First-principles data

an extra Ru atom in amorphous Ta50Si20N30, relaxed from the largest voids, mean over sites | RPBE on r²SCAN geometries (remark: not checked against measurements; a learned potential made the glass) | insertion energy relative to bulk Ru -0.11 eV